{"formula": "InAlP2Se8", "sg": "P222", "xc": "r²SCAN+rVV10", "energy separation between the two highest valence bands [eV]": 0.23}
{"formula": "LaPO4", "sg": "I41/a", "xc": "r²SCAN", "m_n* parallel to the (001) plane [m₀]": 40}
{"formula": "Na2MnI2Cl2", "sg": "C2/m", "xc": "r²SCAN+U+rVV10", "V_zz(Cl) [×10²¹ V/m²]": 6.90, "asymmetry parameter of the electric field gradient at Cl": 0.07, "size of the Cl NMR quadrupolar coupling C_Q [MHz]": 13.6, "position of the highest-frequency peak in the chlorine NQR spectrum [MHz]": 6.82}
{"formula": "LaRhIr2", "sg": "R-3m", "xc": "r²SCAN", "ε′(633 nm)": -6.1, "imaginary part of the dielectric function at 633 nm": 36}
{"formula": "Sr2SnSe4", "sg": "Ama2", "xc": "r²SCAN+SOC", "spin splitting of the valence band [meV]": 0.00, "spin-splitting parameter α of the valence band [eV Å]": 0.08, "energy separation of the spin-split conduction bands [meV]": 0.00}
{"formula": "KBa2Nb3O10", "sg": "P4/mmm", "xc": "r²SCAN", "m_n* parallel to the (001) plane [m₀]": 0.30}
{"formula": "Ag2FeNpO6", "sg": "C2/m", "xc": "r²SCAN+U", "unsigned on-site spin magnetic moment (Fe, w/ SOC) [Bohr magnetons]": 3.97}
{"formula": "SrHfGe2O7", "sg": "C2", "xc": "r²SCAN", "m_e* along c [m₀]": 0.43, "conduction-band effective mass along the bc-plane normal [m₀]": 0.45, "electron mass parallel to the b-axis [m₀]": 0.49}
{"formula": "Sr2MgWN4", "sg": "Pmmn", "xc": "r²SCAN", "enthalpy of formation [eV atom⁻¹]": -1.11}
{"formula": "Sr2ScPaO6", "sg": "P21/c", "xc": "r²SCAN shifted to the HSE06 gap", "refractive index in the long-wavelength limit": 1.93, "optical dielectric constant": 3.72, "index of refraction n for 589 nm light": 1.96, "zero-frequency electronic birefringence Δn(0)": 0.013, "refractive-index anisotropy at 589 nm": 0.014, "Abbe coefficient": 44}
{"formula": "Ca2GaAl", "sg": "Cmcm", "xc": "r²SCAN", "N_3d(E_F) of Ca in states/(eV·Ca atom)": 0.47, "N_4s(E_F) of Ga in states/(eV·Ga atom)": 0.028, "N_4p(E_F) of Ga in states/(eV·Ga atom)": 0.47, "N_3p(E_F) of Al in states/(eV·Al atom)": 0.43}
{"formula": "CsK2Bi2Br9", "sg": "P321", "xc": "r²SCAN shifted to the HSE06 gap+SOC", "n_⊥c (λ = 589 nm)": 2.37, "refractive index along the c axis at 589 nm": 2.42}